Computed values

compound & space group & system & theory & remark & result & experiment \\
\hline
Heusler MnFe$_2$Si & - & cobalt substitutional on silicon (Co$_{Si}$), 1 in 8 & DFT-PBEsol & - & lattice constant a 5.522 Å; mean distance from the doped site to its 8 nearest neighbours 2.410 Å; change in volume per atom 0.100 % & - \\
orthorhombic Sc$_5$Pd$_2$As (scandium palladium arsenide) & Fmmm & - & DFT-r2SCAN & - & lattice constant a 9.708 Å; lattice constant b 9.708 Å; lattice constant c 13.56 Å & - \\
BaBi2F12 & P-1 & sheet, 1 layer & HSE06+D3(BJ) & - & calculated smallest direct gap 5.248 eV & - \\
monoclinic Pb$_6$S$_2$SeTe$_3$ & C2/m & (010) facet, 19.7 Å film & r2SCAN+rVV10 & - & surface energy 0.52 J/m2 & - \\
Zr6AuBi2 & P31m & Sc substituting for Zr (11-fold site), 1 in 18 & DFT-HSE06 & - & density of states within about 0.4 eV of the Fermi level 0.519 states/eV per atom & - \\
tetragonal CsRb$_4$Br$_5$ (cesium rubidium bromide) & I4/mmm & (110) facet, 10.4 Å film & DFT-r2SCAN & - & surface energy 0.11 J/m2 & - \\
monoclinic Sc$_4$InAl$_2$N$_7$ (scandium indium aluminum nitride) & Cm & neutral scandium vacancy defect (Vac$_{Sc}$) (site 4 of 4), 42-atom cell, from the pure elements & r2SCAN+rVV10 & - & formation energy 9.49 eV & - \\
tetragonal W-Co-Ni compound WCo$_2$Ni & I$\bar{4}$m2 & - & DFT-r2SCAN & - & net magnetic moment 0.58 μB/atom & - \\
monoclinic Zn$_2$CdIn$_3$P$_3$Se$_3$ & Cm & - & DFT-PBEsol & - & bulk modulus 63 GPa & - \\
PbFCl-type CaHCl & - & neutral calcium vacancy defect (Vac$_{Ca}$), 48-atom cell & DD-r2SCANH & doubtful: the run may have ended in a false, metastable or unconverged electronic or spin state & calculated widest gap near the Fermi level 4.066 eV; calculated gap between filled and empty levels 0.000 eV; largest spin moment on one atom 0.291 μB & - \\
YSc2In3N6 & Pmm2 & - & DFT-r2SCAN & - & calculated widest gap near the Fermi level 1.703 eV; calculated gap between filled and empty levels 1.703 eV & - \\
chalcopyrite GaAlAs$_2$ & - & (110) facet, 14.0 Å film & DFT-r2SCAN & - & surface energy 0.80 J/m2 & - \\
monoclinic Ir$_2$As$_2$TeSe & P2$_1$ & - & MS2 & - & onset of strong absorption (10 per μm) 1.939 eV; reflectance at 589 nm 48.50 %; refractive index at 589 nm 5.444; extinction coefficient at 589 nm 0.871; refractive index at 193 nm 1.792; extinction coefficient at 193 nm 2.680 & - \\
orthorhombic Sr-Mg-Ag-Al compound SrMgAgAl$_2$ & Imm2 & neutral strontium vacancy defect (Vac$_{Sr}$), 25-atom cell & DFT-r2SCAN & - & mean outward shift of the defect site's first shell of neighbours -0.016 Å; largest shift of a host atom 0.146 Å & - \\
trigonal ScCo$_2$ZnGe$_2$ (scandium cobalt zinc germanide) & P$\bar{3}$m1 & - & DFT (LDA) & - & density of states within about 0.4 eV of the Fermi level 0.678 states/eV per atom & - \\
CaYAu2Ga4 & Amm2 & Ti substituting for Ca, 1 in 4 & DFT-HSE06 & - & density of states within about 0.4 eV of the Fermi level 0.271 states/eV per atom & - \\
monoclinic H$_2$MnPCO$_6$ & C2/m & arsenic substitutional on phosphorus (As$_{P}$), 1 in 4 & DFT-PBEsol & - & substitution energy 3.83 eV & - \\
orthorhombic Mn$_3$Re$_3$Cd$_2$Ge$_4$ (manganese rhenium cadmium germanide) & Cmmm & - & DFT-PBEsol & - & density of states within about 0.4 eV of the Fermi level 0.741 states/eV per atom; spin polarisation near the Fermi level -3.87 %; shear modulus (Hill average) 75.97 GPa; Young's modulus (Hill average) 194.1 GPa; highest zone-centre vibration of the computed cell 296.9 cm⁻¹; largest spin moment on one atom 2.807 μB & - \\
YScPd2 & - & (110) film, about 7 Å thick & DFT-r2SCAN & - & density of states within about 0.2 eV of the Fermi level 0.656 states/eV per atom & - \\
hexagonal Mg-Cd-Cu-Ga compound MgCdCu$_3$Ga & P6$_3$mc & - & optB86b-vdW & doubtful: it includes the strain energy of another functional's geometry & formation energy -0.17 eV/atom & - \\
trigonal MnMo$_5$Ru$_2$C$_4$N$_4$ & P3m1 & close pair & PET-OMat-S (machine-learned potential) & doubtful: the cells may differ in a second way, such as a distortion that only some of them made, so their differences needn't come from the stated change & interaction energy of the pair (negative for attraction) -0.437 eV & - \\
bridgmanite (MgSiO$_3$) & - & - & r2SCAN+rVV10 & - & calculated widest gap near the Fermi level 6.930 eV; calculated gap between filled and empty levels 6.930 eV & MgSiO3 (enstatite, Pbca): band gap 8.8 eV (300 K, normal-incidence specular reflectance) \\
orthorhombic Zr$_3$Ti$_2$N$_5$ (zirconium titanium nitride) & Immm & (010) facet, 8.9 Å film & r2SCAN+D3(BJ)+SOC & - & calculated band gap 0.00 eV & - \\
monoclinic Pt-Ag compound PtAg$_3$ & C2/m & (010) facet, 5.7 Å film & BEEF-vdW & doubtful: it includes the strain energy of another functional's geometry & surface energy 1.06 J/m2 & - \\
rhombohedral Mn-Bi compound Mn$_2$Bi$_3$ & R$\bar{3}$c & - & DFT-r2SCAN & - & lattice constant a 7.207 Å; lattice constant c 17.71 Å; density 9.214 g/cm³; mean distance to the nearest neighbour 2.798 Å; shortest distance between two atoms 2.798 Å & - \\
monoclinic Rh-Pt-Bi compound RhPt$_2$Bi$_4$ & C2/m & (001) facet, 18.2 Å film & vdW-DF2 & - & work function 4.27 eV & - \\
orthorhombic Zr$_3$CP & Cmcm & - & BLYP & doubtful: it includes the strain energy of another functional's geometry & formation energy -1.08 eV/atom & - \\
BaMnFeP2 & I-4m2 & - & DFT-HSE06 & - & density of states within about 0.2 eV of the Fermi level 0.305 states/eV per atom; spin polarisation near the Fermi level 54.26 %; largest spin moment on one atom 3.844 μB & - \\
monoclinic Cu$_2$ZnSnSeSTe$_2$ & Cm & - & PET-MAD-S 1.6 (machine-learned potential) & - & energy of mixing from Cu2ZnSnSe2Te2 and Cu2ZnSnS2Te2 in the Fmm2 structure -1.513 meV/atom & - \\
hexagonal Zr-Ga-Al compound Zr$_6$GaAl & P$\bar{6}$m2 & neutral gallium on the zirconium site (Ga$_{Zr}$) (site 1 of 2), 48-atom cell, from the pure elements & DFT-HSE06 & doubtful: it includes the strain energy of another functional's geometry & formation energy -0.36 eV & - \\
trigonal BaOsFeO$_6$ (barium osmium iron oxide) & P312 & - & DFT-r2SCAN & - & volume 14.2 Å³/atom & - \\
tetragonal Ta-Nb-W-Mo compound Ta$_2$NbW$_2$Mo & I4mm & - & DFT-PBEsol & - & density of states within about 0.4 eV of the Fermi level 0.726 states/eV per atom; energy of mixing from Ta3W2Mo and Nb3W2Mo in the P4/mmm structure -0.651 meV/atom & - \\